Relaxed structures from a DFT study of Be on Ga's site at the perfect basal screw dislocation in GaN (P63mc)

They can include metastable forms and reference structures, such as a clean host or a free molecule. Learned potentials proposed many of the starting structures, and made any amorphous part.

The defect in the perfect supercell (BeGa287N288, net moment 0.9 μB), relaxed in r2SCAN:
576
Lattice="16.5425 -15.5511 0 16.5425 15.5511 0 0 0 12.7345" pbc="T T T"
N 18.38 -13.718 -0.001
Ga 14.712 -12.969 -0.001
N 14.704 -11.013 -0.001
N 20.213 -11.032 0.001
Ga 18.38 -10.385 -0.001
N 12.865 -8.42 0
N 18.381 -8.425 0
N 23.896 -8.42 0
Ga 9.188 -7.779 0
Ga 14.706 -7.787 0
Ga 20.218 -7.787 0.001
N 9.186 -5.826 0
N 14.703 -5.831 0
N 20.219 -5.831 0
N 25.735 -5.827 -0.001
Ga 7.346 -5.184 0
Ga 12.865 -5.191 0
Ga 18.381 -5.193 0
Ga 23.896 -5.191 -0.001
N 7.346 -3.232 0.001
N 12.864 -3.236 0.001
N 18.381 -3.238 0
N 23.898 -3.236 -0.001
N 29.414 -3.234 -0.001
Ga 9.182 -2.595 0.002
Ga 14.703 -2.599 0.001
Ga 20.22 -2.6 0
Ga 25.737 -2.596 -0.001
Ga 3.642 -2.539 0.003
N 3.562 -0.603 0.001
N 9.18 -0.642 0.001
N 14.702 -0.645 0
N 20.219 -0.646 0
Ga 7.334 -0.004 0.001
Ga 12.863 -0.005 0.001
Ga 18.38 -0.007 0
Ga 23.898 -0.005 -0.001
N 7.35 1.949 0.002
N 12.865 1.948 0.001
N 18.381 1.946 0
N 23.896 1.948 -0.001
Ga 3.633 2.542 0.003
Ga 9.185 2.587 0.002
Ga 14.704 2.586 0.001
Ga 20.219 2.586 0
Ga 25.735 2.588 -0.001
N 9.19 4.541 0.001
N 14.704 4.539 0
N 20.219 4.538 0
N 25.732 4.541 -0.001
Ga 7.35 5.176 0.001
Ga 12.867 5.181 0
Ga 18.38 5.178 0
Ga 23.894 5.18 -0.001
N 12.869 7.134 0
N 18.38 7.129 0
N 23.892 7.134 0
Ga 9.191 7.77 0
Ga 14.708 7.776 0
Ga 20.218 7.771 0
N 14.71 9.729 -0.001
N 20.217 9.719 0
Ga 12.873 10.366 -0.001
Ga 18.38 10.367 -0.001
N 18.38 12.298 0
Ga 14.714 12.962 -0.001
N 0.978 -0.603 1.496
N 15.626 -13.603 1.588
Ga 17.485 -13.01 1.557
N 11.947 -11.01 1.591
N 17.465 -11.032 1.587
Ga 15.632 -10.386 1.589
Ga 21.132 -10.386 1.586
N 10.108 -8.418 1.591
N 15.625 -8.426 1.591
N 21.138 -8.426 1.591
Ga 11.947 -7.781 1.591
Ga 17.462 -7.787 1.591
Ga 22.974 -7.785 1.592
N 6.427 -5.824 1.592
N 11.944 -5.827 1.592
N 17.461 -5.831 1.592
N 22.977 -5.829 1.592
Ga 10.106 -5.187 1.592
Ga 15.623 -5.192 1.591
Ga 21.138 -5.192 1.591
Ga 26.656 -5.188 1.591
N 4.584 -3.226 1.584
N 10.105 -3.234 1.592
N 15.622 -3.238 1.592
N 21.139 -3.238 1.592
N 26.657 -3.234 1.591
Ga 6.418 -2.589 1.59
Ga 11.943 -2.597 1.592
Ga 17.461 -2.6 1.592
Ga 22.978 -2.598 1.591
Ga 28.497 -2.594 1.59
N 6.408 -0.638 1.588
N 11.942 -0.643 1.592
N 17.461 -0.646 1.592
N 22.978 -0.645 1.591
N 28.495 -0.642 1.589
Ga 4.541 -0.008 1.558
Ga 10.101 -0.004 1.592
Ga 15.622 -0.007 1.592
Ga 21.139 -0.007 1.591
Ga 26.659 -0.004 1.59
Ga 32.224 -0.008 1.562
N 4.592 1.948 1.593
N 10.108 1.949 1.593
N 15.623 1.947 1.592
N 21.139 1.947 1.592
N 26.654 1.949 1.591
Ga 6.422 2.583 1.591
Ga 11.945 2.587 1.593
Ga 17.461 2.586 1.592
Ga 22.977 2.587 1.591
Ga 28.495 2.587 1.591
N 6.433 4.539 1.592
N 11.948 4.541 1.592
N 17.462 4.538 1.592
N 22.976 4.54 1.591
Ga 10.109 5.179 1.592
Ga 15.624 5.179 1.591
Ga 21.137 5.179 1.592
Ga 26.652 5.179 1.591
N 10.111 7.133 1.592
N 15.624 7.131 1.591
N 21.136 7.131 1.592
Ga 11.95 7.773 1.592
Ga 17.463 7.772 1.592
Ga 22.972 7.775 1.592
N 11.951 9.726 1.591
N 17.463 9.719 1.591
Ga 15.634 10.376 1.589
Ga 21.13 10.376 1.586
N 15.638 12.326 1.588
Ga 17.48 13.012 1.566
Ga 1.834 -0.008 3.125
N 18.382 -13.603 3.183
Ga 14.715 -12.968 3.177
N 14.706 -11.013 3.182
N 20.22 -11.013 3.185
Ga 12.87 -10.374 3.181
Ga 18.378 -10.386 3.176
N 12.866 -8.419 3.183
N 18.38 -8.427 3.182
N 23.896 -8.419 3.184
Ga 9.188 -7.779 3.183
Ga 14.706 -7.785 3.182
Ga 20.218 -7.788 3.182
N 9.186 -5.825 3.183
N 14.703 -5.83 3.183
N 20.219 -5.832 3.183
N 25.736 -5.826 3.183
Ga 7.346 -5.184 3.182
Ga 12.865 -5.19 3.183
Ga 18.381 -5.193 3.183
Ga 23.897 -5.19 3.183
N 7.345 -3.232 3.182
N 12.864 -3.236 3.184
N 18.381 -3.238 3.184
N 23.898 -3.236 3.183
N 29.418 -3.232 3.181
Ga 3.672 -2.589 3.182
Ga 9.182 -2.594 3.183
Ga 14.703 -2.599 3.184
Ga 20.22 -2.599 3.184
Ga 25.738 -2.596 3.183
N 3.676 -0.642 3.186
N 9.179 -0.641 3.182
N 14.701 -0.645 3.184
N 20.219 -0.646 3.183
N 25.737 -0.643 3.182
N 31.268 -0.638 3.167
Ga 7.333 -0.004 3.176
Ga 12.863 -0.005 3.184
Ga 18.381 -0.007 3.184
Ga 23.898 -0.005 3.183
Ga 29.428 -0.004 3.174
N 7.349 1.95 3.184
N 12.865 1.948 3.184
N 18.381 1.946 3.184
N 23.897 1.948 3.183
N 29.414 1.949 3.181
Ga 3.674 2.581 3.182
Ga 9.185 2.587 3.184
Ga 14.704 2.587 3.184
Ga 20.219 2.586 3.184
Ga 25.735 2.587 3.183
N 9.19 4.541 3.184
N 14.705 4.54 3.184
N 20.219 4.538 3.184
N 25.732 4.541 3.183
Ga 7.35 5.177 3.183
Ga 12.867 5.18 3.184
Ga 18.381 5.179 3.184
Ga 23.894 5.18 3.183
N 12.869 7.133 3.184
N 18.381 7.131 3.184
N 23.893 7.133 3.183
Ga 9.191 7.771 3.184
Ga 14.708 7.775 3.182
Ga 20.217 7.776 3.183
N 14.709 9.728 3.18
N 20.216 9.728 3.181
Ga 12.873 10.367 3.181
Ga 18.378 10.377 3.176
N 18.377 12.326 3.173
Ga 14.718 12.963 3.176
N 15.625 -13.602 4.774
Ga 17.466 -12.969 4.769
N 11.948 -11.01 4.774
N 17.462 -11.013 4.775
Ga 15.625 -10.376 4.773
Ga 21.136 -10.375 4.774
N 10.108 -8.418 4.775
N 15.623 -8.421 4.775
N 21.139 -8.42 4.776
Ga 11.947 -7.781 4.775
Ga 17.462 -7.786 4.774
Ga 22.976 -7.782 4.776
N 6.431 -5.826 4.775
N 11.944 -5.827 4.775
N 17.461 -5.83 4.775
N 22.978 -5.827 4.775
Ga 10.105 -5.187 4.775
Ga 15.623 -5.192 4.775
Ga 21.138 -5.192 4.774
Ga 26.656 -5.187 4.774
N 4.592 -3.234 4.776
N 10.104 -3.234 4.776
N 15.622 -3.237 4.776
N 21.14 -3.237 4.775
N 26.658 -3.233 4.774
Ga 6.427 -2.593 4.776
Ga 11.943 -2.597 4.776
Ga 17.461 -2.6 4.776
Ga 22.979 -2.598 4.775
Ga 28.499 -2.594 4.773
N 0.928 -0.637 4.76
N 6.429 -0.641 4.777
N 11.942 -0.643 4.775
N 17.46 -0.646 4.776
N 22.979 -0.644 4.775
N 28.501 -0.641 4.77
Ga 4.587 -0.003 4.77
Ga 10.101 -0.004 4.774
Ga 15.621 -0.006 4.776
Ga 21.139 -0.006 4.775
Ga 26.661 -0.004 4.772
Ga 32.177 -0.004 4.766
N 10.107 1.949 4.776
N 15.623 1.947 4.776
N 21.139 1.947 4.775
N 26.655 1.949 4.774
N 4.595 1.95 4.778
Ga 6.43 2.587 4.776
Ga 11.945 2.587 4.776
Ga 17.461 2.586 4.776
Ga 22.977 2.587 4.775
Ga 28.496 2.587 4.773
N 6.434 4.541 4.777
N 11.948 4.541 4.776
N 17.461 4.539 4.776
N 22.975 4.54 4.775
Ga 10.109 5.179 4.775
Ga 15.624 5.181 4.775
Ga 21.137 5.18 4.775
Ga 26.653 5.179 4.774
N 10.111 7.133 4.776
N 15.625 7.134 4.775
N 21.136 7.133 4.775
Ga 11.95 7.773 4.775
Ga 17.463 7.776 4.774
Ga 22.974 7.773 4.775
N 11.952 9.726 4.774
N 17.464 9.728 4.773
Ga 15.627 10.368 4.773
Ga 21.134 10.367 4.774
N 15.627 12.319 4.774
Ga 17.466 12.964 4.768
N 18.38 -13.601 6.367
Ga 14.71 -12.965 6.366
N 14.705 -11.011 6.366
N 20.219 -11.01 6.368
Ga 12.868 -10.373 6.366
Ga 18.38 -10.376 6.367
N 12.865 -8.419 6.367
N 18.381 -8.421 6.367
N 23.897 -8.418 6.368
Ga 9.189 -7.779 6.367
Ga 14.705 -7.783 6.367
Ga 20.219 -7.783 6.368
N 9.187 -5.826 6.367
N 14.703 -5.828 6.367
N 20.219 -5.829 6.367
N 25.736 -5.826 6.367
Ga 7.348 -5.186 6.367
Ga 12.864 -5.189 6.367
Ga 18.38 -5.193 6.367
Ga 23.897 -5.189 6.367
N 7.348 -3.233 6.369
N 12.863 -3.235 6.368
N 18.381 -3.238 6.367
N 23.899 -3.235 6.367
N 29.414 -3.233 6.366
Ga 3.674 -2.592 6.369
Ga 9.185 -2.595 6.369
Ga 14.702 -2.599 6.368
Ga 20.22 -2.6 6.367
Ga 25.739 -2.596 6.367
N 3.676 -0.641 6.368
N 9.186 -0.642 6.369
N 14.701 -0.645 6.368
N 20.219 -0.646 6.367
N 25.74 -0.642 6.365
N 31.256 -0.64 6.365
Ga 1.837 -0.004 6.366
Ga 7.345 -0.003 6.368
Ga 12.861 -0.005 6.368
Ga 18.38 -0.007 6.367
Ga 23.9 -0.005 6.366
Ga 29.419 -0.003 6.365
N 7.351 1.95 6.369
N 12.865 1.948 6.368
N 18.381 1.947 6.367
N 23.897 1.948 6.366
N 29.412 1.95 6.366
Ga 3.674 2.586 6.369
Ga 9.188 2.588 6.369
Ga 14.703 2.587 6.368
Ga 20.219 2.587 6.367
Ga 25.737 2.587 6.366
N 9.191 4.541 6.368
N 14.705 4.54 6.367
N 20.218 4.54 6.367
N 25.733 4.541 6.366
Ga 7.351 5.179 6.368
Ga 12.867 5.18 6.367
Ga 18.38 5.181 6.367
Ga 23.895 5.18 6.367
N 12.868 7.133 6.367
N 18.38 7.133 6.367
N 23.893 7.133 6.367
Ga 9.192 7.771 6.368
Ga 14.707 7.774 6.367
Ga 20.217 7.774 6.367
N 14.708 9.726 6.367
N 20.217 9.726 6.367
Ga 12.871 10.366 6.366
Ga 18.38 10.37 6.367
N 18.378 12.321 6.367
Ga 14.712 12.959 6.367
N 15.624 -13.601 7.957
Ga 17.465 -12.969 7.966
N 11.948 -11.01 7.958
N 17.462 -11.013 7.959
Ga 15.625 -10.376 7.959
Ga 21.136 -10.375 7.96
N 10.108 -8.418 7.959
N 15.623 -8.421 7.958
N 21.139 -8.42 7.96
Ga 11.947 -7.781 7.959
Ga 17.462 -7.786 7.96
Ga 22.976 -7.782 7.96
N 6.43 -5.825 7.96
N 11.944 -5.827 7.959
N 17.461 -5.83 7.959
N 22.978 -5.828 7.959
Ga 10.105 -5.187 7.96
Ga 15.623 -5.192 7.959
Ga 21.138 -5.192 7.959
Ga 26.656 -5.187 7.959
N 4.591 -3.234 7.961
N 10.104 -3.234 7.962
N 15.622 -3.237 7.959
N 21.14 -3.237 7.959
N 26.658 -3.233 7.959
Ga 6.427 -2.593 7.962
Ga 11.943 -2.597 7.961
Ga 17.461 -2.6 7.959
Ga 22.979 -2.598 7.959
Ga 28.499 -2.594 7.96
N 0.927 -0.636 7.973
N 6.428 -0.641 7.961
N 11.941 -0.643 7.961
N 17.46 -0.646 7.959
N 22.979 -0.644 7.957
N 28.501 -0.641 7.96
Ga 4.586 -0.003 7.965
Ga 10.101 -0.004 7.962
Ga 15.621 -0.006 7.959
Ga 21.14 -0.006 7.958
Ga 26.661 -0.004 7.959
Ga 32.176 -0.004 7.964
N 10.107 1.949 7.961
N 15.623 1.947 7.959
N 21.139 1.947 7.958
N 26.655 1.949 7.958
N 4.594 1.95 7.96
Ga 6.43 2.587 7.962
Ga 11.945 2.587 7.961
Ga 17.461 2.586 7.959
Ga 22.977 2.587 7.958
Ga 28.495 2.587 7.959
N 6.434 4.541 7.96
N 11.947 4.541 7.96
N 17.461 4.539 7.959
N 22.975 4.54 7.958
Ga 10.109 5.179 7.96
Ga 15.624 5.181 7.959
Ga 21.137 5.181 7.959
Ga 26.653 5.179 7.958
N 10.111 7.133 7.96
N 15.625 7.134 7.96
N 21.136 7.134 7.96
Ga 11.95 7.773 7.96
Ga 17.463 7.776 7.96
Ga 22.974 7.773 7.96
N 11.952 9.726 7.959
N 17.464 9.728 7.961
Ga 15.627 10.369 7.959
Ga 21.133 10.366 7.961
N 15.626 12.319 7.959
Ga 17.466 12.964 7.967
N 14.705 -11.012 9.55
N 25.737 -0.643 9.549
Ga 23.898 -0.005 9.55
N 23.896 1.948 9.55
Ga 25.735 2.587 9.55
N 25.732 4.541 9.55
N 18.381 -13.603 9.551
Ga 14.714 -12.968 9.556
N 20.219 -11.013 9.55
Ga 12.869 -10.374 9.55
Ga 18.378 -10.386 9.557
N 12.865 -8.419 9.551
N 18.38 -8.426 9.552
N 23.896 -8.419 9.552
Ga 9.188 -7.779 9.551
Ga 14.705 -7.785 9.552
Ga 20.218 -7.788 9.553
N 9.186 -5.825 9.552
N 14.703 -5.83 9.551
N 20.219 -5.832 9.551
N 25.736 -5.826 9.55
Ga 7.346 -5.184 9.553
Ga 12.865 -5.19 9.551
Ga 18.381 -5.193 9.551
Ga 23.897 -5.19 9.551
N 7.345 -3.232 9.556
N 12.864 -3.236 9.552
N 18.381 -3.238 9.551
N 23.898 -3.236 9.55
N 29.417 -3.232 9.551
Ga 3.671 -2.589 9.556
Ga 9.182 -2.594 9.554
Ga 14.703 -2.599 9.552
Ga 20.22 -2.599 9.551
Ga 25.738 -2.596 9.55
N 3.675 -0.642 9.551
N 9.179 -0.641 9.555
N 14.701 -0.645 9.551
N 20.22 -0.646 9.55
N 31.267 -0.637 9.563
Ga 1.831 -0.008 9.605
Ga 7.333 -0.004 9.56
Ga 12.863 -0.005 9.552
Ga 18.381 -0.007 9.55
Ga 29.428 -0.004 9.555
N 7.348 1.949 9.554
N 12.865 1.948 9.552
N 18.381 1.946 9.551
N 29.413 1.95 9.55
Ga 3.672 2.581 9.556
Ga 9.185 2.587 9.554
Ga 14.704 2.587 9.551
Ga 20.219 2.586 9.55
N 9.19 4.541 9.552
N 14.705 4.54 9.551
N 20.219 4.539 9.55
Ga 7.35 5.177 9.553
Ga 12.867 5.18 9.551
Ga 18.381 5.179 9.55
Ga 23.894 5.18 9.55
N 12.869 7.133 9.551
N 18.381 7.131 9.55
N 23.893 7.133 9.552
Ga 9.191 7.771 9.552
Ga 14.708 7.775 9.552
Ga 20.217 7.776 9.553
N 14.709 9.728 9.553
N 20.216 9.729 9.554
Ga 12.873 10.367 9.551
Ga 18.377 10.377 9.557
N 18.376 12.327 9.562
Ga 14.718 12.963 9.557
N 15.625 -13.603 11.142
N 11.947 -11.01 11.141
N 17.465 -11.032 11.147
Ga 15.632 -10.386 11.143
Ga 21.131 -10.386 11.149
N 10.107 -8.418 11.143
N 15.624 -8.426 11.142
N 21.138 -8.426 11.144
Ga 11.947 -7.781 11.143
Ga 17.462 -7.787 11.144
Ga 22.974 -7.785 11.144
N 6.427 -5.824 11.144
N 11.944 -5.827 11.143
N 17.461 -5.831 11.143
N 22.977 -5.829 11.142
Ga 10.106 -5.187 11.143
Ga 15.623 -5.192 11.143
Ga 21.138 -5.192 11.142
Ga 26.656 -5.188 11.142
N 10.105 -3.234 11.144
N 15.622 -3.238 11.143
N 21.139 -3.238 11.142
N 26.657 -3.234 11.142
Ga 6.418 -2.589 11.149
Ga 11.943 -2.597 11.144
Ga 17.461 -2.6 11.143
Ga 22.978 -2.598 11.142
Ga 28.497 -2.594 11.143
N 11.942 -0.643 11.144
N 17.461 -0.646 11.142
N 22.978 -0.645 11.142
N 28.495 -0.642 11.141
Ga 10.101 -0.004 11.145
Ga 15.622 -0.007 11.143
Ga 21.139 -0.007 11.142
Ga 26.658 -0.004 11.141
N 4.591 1.948 11.143
N 10.107 1.949 11.144
N 15.623 1.947 11.143
N 21.139 1.947 11.142
N 26.654 1.949 11.141
Ga 6.421 2.583 11.148
Ga 11.945 2.587 11.144
Ga 17.461 2.586 11.143
Ga 22.977 2.587 11.142
Ga 28.494 2.587 11.142
N 6.432 4.539 11.144
N 11.948 4.541 11.143
N 17.462 4.538 11.142
N 22.976 4.54 11.142
Ga 10.109 5.179 11.143
Ga 15.624 5.179 11.143
Ga 21.137 5.179 11.142
Ga 26.652 5.179 11.142
N 10.111 7.133 11.143
N 15.624 7.131 11.143
N 21.136 7.131 11.142
Ga 11.95 7.773 11.143
Ga 17.462 7.772 11.143
Ga 22.972 7.775 11.143
N 11.951 9.726 11.142
N 17.463 9.719 11.143
Ga 15.633 10.376 11.143
Ga 21.129 10.376 11.149
N 15.638 12.326 11.145
Ga 17.483 -13.009 11.179
N 4.583 -3.225 11.153
N 0.978 -0.6 11.24
N 6.407 -0.638 11.15
Ga 4.54 -0.008 11.176
Ga 32.223 -0.008 11.165
Ga 17.479 13.013 11.171
Ga 12.869 -10.374 12.733
N 25.736 -0.643 12.733
N 31.25 -0.642 12.732
Be 1.835 0.008 12.725
Ga 29.422 -0.003 12.731
N 29.41 1.95 12.733
